When a F dopant on an O site (FO) (3-fold site) in monoclinic Cu$_7$InO$_4$ (#12) (1/8 substitution) is calculated with r2SCAN meta-GGA, the lattice constant a is 6.042 Å, the lattice constant b is 5.945 Å, the lattice constant c is 9.451 Å, the average of the 3 shortest interatomic distances from the doping site is 2.068 Å and the per-atom volume change ΔV/V$_0$ is -1.406 %.

When a Hf dopant on a Ti site (HfTi) in cubic Co$_4$TiSc (#216) (1/4 substitution) is calculated with DFT (PBE), the lattice constant a is 6.796 Å, the average of the 16 shortest interatomic distances from the doping site is 2.872 Å and the per-atom volume change ΔV/V$_0$ is 1.186 %.

We ran r2SCAN meta-GGA on N substituting for O in CrReO4 (P-43m) (3.12% N) and found that its lattice constant a is 4.368 Å, its average of the 2 shortest interatomic distances from the doping site is 1.828 Å and its per-atom volume change ΔV/V$_0$ is -0.551 %.

We ran r2SCAN meta-GGA on Zn substituting for Be in BeO (P42/mnm) (1 in 16) and found that its lattice constant a is 4.673 Å, its lattice constant c is 2.724 Å, its average of the 4 shortest interatomic distances from the doping site is 1.897 Å and its per-atom volume change ΔV/V$_0$ is 4.148 %.